PrRh3Si2 in #74 / r2SCAN+rVV10 / V/N 16 Å³/atom
Tl3AsTe3 in R3m / r2SCAN+rVV10 / V/N 34 Å³/atom